formula & space group & system & method & remark & result \\
\hline
amorphous HfO$_{2}$ with 6.7×10¹⁴ OH/cm² & - & tetrakis(dimethylamido)hafnium adsorbed on a full inhibitor layer of butylphosphonic acid (bound by BuPO3H2 + OH* → PC4H10O3* + H2O; 3.3 per nm²), less one molecule per cell,, 1.19 nm² surface unit cell & transition-state theory on optB88-vdW//r2SCAN+rVV10 & not checked against measurements; one patch of a glass that a learned potential made; with estimated vibrations & Arrhenius activation energy of molecular desorption (250 °C) 1.27 eV; log10 of the rate constant of molecular desorption in s⁻¹ (150 °C) 3.9; log10 of the rate constant of molecular desorption in s⁻¹ (250 °C) 6.9; log10 of the rate constant of molecular desorption in s⁻¹ (350 °C) 8.8 \\
amorphous Ga-Zn mixed oxide with a molar Ga-to-Zn ratio of 1:5 & - & Zn atom (bonded to 4 O; 3.53 Å from the defect) at an O vacancy holding one H (charge +1; as H on metal; the missing O was bonded to 4 Zn; nearest metals Zn at 1.8 Å, Zn at 1.9 Å, Zn at 1.9 Å, Zn at 2.7 Å and Ga at 3.8 Å) & DFT (r2SCAN) & not checked against measurements; a learned potential made the glass; without the cell's charged background, about 0.2 eV higher per unit of positive charge; with the core hole its sign may differ & initial-state Zn 1s binding-energy shift (relative to its element's mean in the defect-free film) 0.03 eV; initial-state Zn 1s binding-energy shift (relative to the same atom without the defect) 0.06 eV \\
single Na atom adsorbed on a suspended 2H-MoS$_{2}$ monolayer & - & - & rev-vdW-DF2 & depends on the cell's size; not checked against measurements & formation energy when neutral (from bcc Na) -0.28 eV \\
bixbyite indium sesquioxide & Ia$\bar{3}$ & pair made of a vacant indium site and a substitutional fluorine impurity at the oxygen site, charge -1, spin 1/2, on the In site with 6 O at a mean 2.19 Å, about C1 symmetry, nucleus: O with 4 In at 2.17 to 2.26 Å, 2.66 Å from the atom with the most spin & r2SCAN on HSE06 geometries & this charge is never the stable one; in a test radical the isotropic part was over 25% off the all-electron value & isotropic ¹⁷O hyperfine coupling a -15.4 MHz; axial ¹⁷O hyperfine coupling b (A∥ = a + 2b) -15.0 MHz \\
bare Si(100), with buckled dimers (p(2×2)) & - & N atom (bonded to 2 H and N, and to Si of the surface) of intact adsorbed N2H4, coverage 0.85 per nm² & HSE06 ΔSCF on r2SCAN+rVV10 geometries & at best metastable, as a reacted form is lower & core-level N 1s binding energy (from the vacuum level of the adsorbate-free surface, calibrated to one measured line) 407.13 eV \\
single Si vacancy in the near-interface region of Si$_{4}$O$_{5}$N$_{2}$ on (001)-oriented Si & - & Si region, 5.0 Å from interface no. 2, 4 Si in the site's first coordination shell, ε$_{F}$ at the Si valence band top, atoms exchanged with elemental Si & HISS & one site in one model; the defect moves or rebonds away from this site; not checked against measurements & formation energy (charge -1) 3.95 eV \\
bimolecular gas-phase exchange WF$_{6}$ + Al(C$_{2}$H$_{5}$)$_{3}$ → W(C$_{2}$H$_{5}$)F$_{5}$ + Al(C$_{2}$H$_{5}$)$_{2}$F & - & - & r2SCAN-D4//ωB97X-D3(BJ) & not checked against measurements & reaction enthalpy at 298 K -40.7 kJ/mol \\
HfO$_{2}$ (polar orthorhombic Pca2₁) doped with Sr on 3.12% of the cation sublattice and charge-balanced by vacancies on 1.56% of O sites & - & film orientation (001), biaxial strain 0%, one Hf$_{31}$SrO$_{63}$ SQS, switching path: uniform, polar ↔ spacer layer swap & DFT (r2SCAN) & the same calculation in r2SCAN+rVV10 missed its lab check; real films switch at far lower fields & intrinsic coercive field from the path's steepest slope (forward) 18.8 MV/cm; intrinsic coercive field from the path's steepest slope (backward) 12.5 MV/cm \\
amorphous indium gallium zinc oxide with an atomic ratio of In:Ga:Zn = 2:1:2 & - & O atom (bonded to 2 In and 2 Zn; 3.59 Å from the defect) at an O vacancy holding two H (charge 0; as two H on metals; the missing O was bonded to 2 In, 1 Ga and 1 Zn; nearest metals Zn at 1.9 Å, In at 2.2 Å, Ga at 2.3 Å, In at 2.6 Å and Zn at 3.1 Å) & DFT (r2SCAN) & not checked against measurements; a learned potential made the glass; includes a lasting rearrangement of the glass; with the core hole its sign may differ & initial-state O 1s binding-energy shift (relative to its element's mean in the defect-free film) -0.03 eV; initial-state O 1s binding-energy shift (relative to the same atom without the defect) -0.11 eV \\
gas-phase DEA reaction BF$_{3}$ + e⁻ → BF$_{2}$ + F⁻ & - & - & CCSD(T)//ωB97X-D3(BJ) & not checked against measurements & thermochemical threshold energy at 0 K 3.98 eV \\
InGaZnO$_{4}$ quenched into the amorphous state at 3 K ps⁻¹ & - & Ga atom (bonded to 4 O; 3.99 Å from the defect) at interstitial H (charge +1; as a hydroxyl; nearest metals Zn at 2.4 Å, Zn at 2.5 Å, In at 2.6 Å, Ga at 2.9 Å and In at 3.0 Å) & DFT (r2SCAN) & not checked against measurements; a learned potential made the glass; includes a lasting rearrangement of the glass; without the cell's charged background, about 0.2 eV higher per unit of positive charge; with the core hole its sign may differ & initial-state Ga 1s binding-energy shift (relative to its element's mean in the defect-free film) -0.01 eV; initial-state Ga 1s binding-energy shift (relative to the same atom without the defect) -0.02 eV \\
the gas-phase reaction Hf(CH3)2Cp2 + SiH(OSiH3)3 → Hf(Si(OSiH3)3)(CH3)2Cp + CpH & - & second reactant: a molecular model of a hydride; surface modeled: silica & ωB97M-V//ωB97X-D3(BJ) & not checked against measurements & activation enthalpy at 298 K (from separated reactants, singlet path) 232.2 kJ/mol \\
gaseous WClBr & - & name: bromochlorotungsten & ωB97M-V//ωB97X-D3(BJ) & a ground state's spin is unsure & electronic energy of the triplet relative to the quintet 0.11 eV \\
GaN (gallium mononitride) & - & substitutional yttrium impurity at the gallium site, charge 0, atom: N with 4 Ga at 1.98 to 1.99 Å and 1 Y at 3.09 Å, 3.1 Å from the defect & HSE06 ΔSCF on r2SCAN geometries & such values missed their lab check & core-level N 1s binding-energy shift (relative to the perfect crystal) 0.16 eV \\
AlH(CH$_{3}$)Cl* → AlH(CH$_{3}$)* + Cl* on Al/Rh-terminated RhAl(110) & - & - & harmonic transition-state theory on rev-vdW-DF2 & this method missed its lab check on barriers; a bond is so stretched that an adsorbate may be little more than its pieces & log10 of the backward rate constant in s⁻¹ (300 °C, per site at unit coverages) 11.9 \\
zinc-blende AlAs & F-43m & P on Al's site, neutral, 1e20 defects/cm³ & r2SCAN + T-matrix and Boltzmann transport & this method missed its lab check & lattice thermal conductivity at 300 K (free paths limited by boundaries to 20 nm) 6.58 W/(m K); lattice thermal conductivity at 300 K (free paths limited by boundaries to 100 nm) 12.3 W/(m K); lattice thermal conductivity at 300 K (free paths limited by boundaries to 1000 nm) 18.5 W/(m K) \\